DFT results

Formula, Space group, Method, Remark, Mixing energy relative to BaCu2Te2 and BaCu2Se2 in the Pnma structure [meV per atom]
Ba4Cu8TeSe7, Pm, r2SCAN, doubtful: it includes the strain energy of another functional's geometry, 13.92